Calculated properties

* layered hexagonal (held flat) AlN with Ca on 8.33% of the cation sites and Zr on 8.33% of the cation sites, clamped to the wurtzite phase's (0001) plane at -2% biaxial strain, one quasi-random Al40Ca4Zr4N48 cell: r2SCAN (remark: not checked against measurements) lattice constant a 3.146 Å, lattice constant c 4.778 Å
* a W vacancy near the interface of amorphous HfO2 on monolayer WSe2, 3.2 Å into the monolayer WSe2 from interface 1, at a site bonded to 6 Se: HSE06+D3(BJ) (remark: one site in one model; the defect moves or rebonds away from this site) net spin moment (charge state +2) 0.00 μB, shortest distance across the vacancy, Se-Se (charge state +2) 3.02 Å
* ferroelectric orthorhombic hafnium oxide, Mnᵢ defect: G₀W₀@r2SCAN + r2SCAN relaxation energies (remark: a lower state may be missing; less sure for a partly filled d or f shell; a charge may not be stable; the host's gap may be too narrow; not converged with the cell's size; not checked against measurements) transition level above valence band (0/-1) 4.51 eV, transition level above valence band (-1/-2) 5.72 eV, transition level above valence band (-2/-3) 5.63 eV
* Al₂O₃/GaN(0001), N atom (bonded to 3 Ga at 1.84 to 1.87 Å; 2.0 Å from the defect's centre; 4.2 Å into the GaN from the interface at the Ga face (0001) of GaN) at a Ga vacancy (charge +2; spin moment 1 μB; 3.4 Å into the GaN from the interface at the Ga face (0001) of GaN) in a stack: HSE06 (remark: one small model of the interface; the glass has partly ordered; includes a wider rearrangement of the stack; atoms move off their sites) intrinsic-atomic-orbital (IAO) charge of N (ground state) -0.91 e
* hydroxylated α-Al₂O₃(0001) surface (15.3 bridging OH/nm²), etch step *Al + *OH + HF(g) + H2O(g) → *Al-F + H2O(g) + H2O(g) (HF turning OH into H2O, with H2O as the proton's relay), 1.37 nm^2 surface supercell: RPBE//r2SCAN+rVV10 (remark: not checked against measurements; a lower path may exist; a surface atom is also pulled from its site) activation barrier (from the adsorbed state) 1.86 eV, transition-state energy (relative to the separated reactants) 1.14 eV, reverse barrier (from the adsorbed products) 0.71 eV
* amorphous In-Ga-Zn oxide (In:Ga:Zn = 3:2:1), In atom (neighbours O at 2.08, 2.14, 2.22 and 2.33 Å; H at 1.76 Å; nearest metal Ga at 2.88 Å; 1.76 Å from the defect) at interstitial H (charge -1; as H on metal; nearest metals In at 1.8 Å, In at 2.2 Å, Ga at 3.0 Å, Zn at 3.6 Å and In at 3.7 Å): r2SCAN (remark: such values missed their lab check, which had only other elements; a learned potential made the glass; usually not the lowest form at this charge; includes a lasting rearrangement of the glass) quadrupole coupling C_Q of ¹¹⁵In -227 MHz, field-gradient asymmetry η 0.89
* the third transition state in the aqueous cleavage of the Si-O bond of Si(OH)2F-OSiH3 (a cluster model of SiO2) by HF, 2 further explicit waters, etchant at 1 mol/L, associative path; at this point: Si-O breaks: B3LYP-D4/C-PCM Si-O distance (bond to the leaving group) 2.236 Å, magnitude of the imaginary frequency 134 cm-1
* Ru(0001) with no preadsorbed species, band of the rock of CH2 bonded to three Ru (mixed with the wag of CH2 bonded to three Ru; one mode per cell) at the reacting site after the step Me* → CH2* + H* (earlier: Me is adsorbed alone), supercell cross-section 1.0 nm²: r2SCAN+rVV10 (remark: the product may have lower forms) share of the named motion in the band 64 %
* initially bare InP(110), after adsorbing 10.9 I per nm², reaction 1/2 I2(g) → I(surface), 1.47 nm² cell: r2SCAN+rVV10 (remark: this method missed its lab check on metals; a rebuilt layer, which a real surface needn't reach) mean reaction energy (from zero up to this coverage) -1.05 eV, mean reaction energy (from 8.2 per nm² up to this coverage) -0.52 eV
* TiAl3 (I4/mmm), I migration by the interstitial mechanism, at rest I takes a site of Al and pushes that atom out: RPBE on rescaled r2SCAN geometries (remark: not checked against measurements; the lowest interstitial has a host atom off its site, which may take a high barrier to reach; a lower, broken-up form of the interstitial isn't counted; the small cell strains the saddle, raising its energy; a lower path may have been missed; reaching this path from the most stable site may cost more) migration barrier for diffusion in three dimensions (without zero-point energy) 2.11 eV, migration barrier for diffusion in three dimensions (with zero-point energy from r2SCAN) 2.10 eV
* aqueous acid attack by H₃O⁺ on cluster-modeled SiO₂ (Si(OSiH₃)₂(OH)-OH) with hydrolytic Si-O bond rupture, associative pathway, 3 additional explicit waters, etchant concentration 1 mol/L: PBE0-D3(BJ)/SMD//B3LYP-D4 (remark: this method missed its lab check; probably too high, as the hydronium must stay beside the bond) Gibbs energy of the reactant complex relative to the separated reactants (25 °C) 29.4 kJ/mol, Gibbs energy of the first transition state relative to the separated reactants (Si-O forms, 25 °C) 74.3 kJ/mol, Gibbs energy of the intermediate relative to the separated reactants (adduct, 25 °C) 67.5 kJ/mol, Gibbs energy of the second transition state relative to the separated reactants (Si-O breaks, 25 °C) 71.7 kJ/mol, Gibbs energy of the product complex relative to the separated reactants (25 °C) 29.5 kJ/mol
* SiO₂(101) (α-cristobalite, 4.9 single silanols/nm²), band of the O-H stretch of OH bonded to Si (2 modes per cell) at the reacting site after the step La-O-H* + HfCl4 → La-O-HfCl3* + HCl (earlier: LaCp3 binds at O-H and loses Cp as CpH, then H2O replaces the grafted group's Cp with OH, releasing CpH (twice)), supercell cross-section 1.6 nm²: rev-vdW-DF2 (remark: the product may have lower forms) mean length of the stretching bonds 0.974 Å
* intragranular diffusion of F in bulk W: RPBE (remark: the same calculation in r2SCAN missed its lab check) migration barrier of the interstitial F 0.33 eV
* ordered ZnSe₀.₂₅S₀.₇₅ (P4̄3m), Re(Zn) defect, ordered phase of the alloy: r2SCAN (remark: the spin is unsure) local moment on the Re atom (charge -1, in its PAW sphere) 3.05 μB
* zircon-type ZrSiO₄, Y(Zr)–La(Zr) pair, charge 0, spin 1, about C1 symmetry, nucleus: Zr with 8 O at 2.05 to 2.30 Å, 2.12 Å from the atom with the most spin: DD-PBE0 on HSE06 geometries (remark: the defect's images may have set the spin's place; the isotropic part lacks core polarization) axial ⁹¹Zr hyperfine coupling b (A∥ = a + 2b) 0.24 MHz
* titanium (Ti) (P6₃/mmc), freestanding (0001) thin film (t = 3.94 nm), 17-atomic-layer-thick film: r2SCAN (remark: not checked against measurements; magnetic here, unlike the bulk, perhaps spuriously) excess energy over the bulk crystal (0 K) 0.108 eV/atom, excess energy per nominal surface area (0 K) 1.98 J/m²